{"formula": "Σ9(111)/(-1-15)[1-10] asymmetric tilt GB in fcc Cu", "xc": "r2SCAN meta-GGA", "remark": "a lower structure may exist", "shortest Cu-Cu distance [Å]": 2.40}